[r²SCAN+rVV10 with HSE06 band edges] NiSb (10-11)/ErNiSb (110) (remark: this method failed a lab check: a barrier's change between two metals on one substrate; 4f levels left out): n-type barrier height = 0.263 eV, p-type barrier height = 0.135 eV
[r²SCAN+rVV10 with HSE06 band edges] Tl (0001) deposited on rhombohedral trifluoride-structured AlF3 (11−20): n-type barrier height = 0.751 eV
[r²SCAN+rVV10 with HSE06 band edges] Pm-3m YMg(110) on Pnma La2TiO5(010) (remark: this method failed a lab check: a barrier's change between two metals on one substrate): n-type barrier height = 0.744 eV, p-type barrier height = 4.35 eV
[r²SCAN+rVV10 with HSE06 band edges] Fe (110) deposited on rock salt-structured CaO (001): n-type barrier height = 1.86 eV
[r²SCAN+rVV10 with HSE06 band edges] Nb2Se3 (10-1)/rhombohedral Al2O3 (01-12) (remark: this method failed a lab check: a barrier's change between two metals on one substrate): n-type barrier height = 4.89 eV, p-type barrier height = 3.30 eV
[r²SCAN with HSE06 band edges] Ir/InP (001) Schottky contact (remark: this method failed a lab check: a barrier's change between two contacts on one III–V crystal; this method failed a lab check: a barrier's change between two nitrides or other such compounds on Si or Ge): n-type barrier height = 0.591 eV, p-type barrier height = 0.745 eV
[r²SCAN+rVV10 with HSE06 band edges] Co2AlSi2 (11-20)/Ca3AsN (100) (remark: this method failed a lab check: a barrier's change between two metals on one substrate): n-type barrier height = 1.10 eV, p-type barrier height = 0.527 eV
[r²SCAN+rVV10 with HSE06 band edges] Fm-3m YP(100) on I-42m Cu2CdSnTe4(001) (remark: this method failed a lab check: a barrier's change between two metals on one substrate): n-type barrier height = 0.117 eV, p-type barrier height = 0.395 eV
[r²SCAN+rVV10 with HSE06 band edges] Fm-3m Au(111) on P21/c Ba2Bi2O5(100) (remark: this method failed a lab check: a barrier's change between two metals on one substrate): n-type barrier height = 1.03 eV, p-type barrier height = 1.69 eV
[r²SCAN+rVV10 with HSE06 band edges] Ag (001) deposited on orthorhombic perovskite-structured SrHfO3 (001): n-type barrier height = 2.39 eV
[r²SCAN with HSE06 band edges] TiSi2/Ge (110) Schottky contact: n-type barrier height = 0.418 eV, p-type barrier height = 0.235 eV
[r²SCAN+rVV10 with HSE06 band edges] NbGa3 (112)/WO3 (001), fit 2 (remark: this method failed a lab check: a barrier's change between two metals on one substrate): n-type barrier height = -0.399 eV, p-type barrier height = 2.06 eV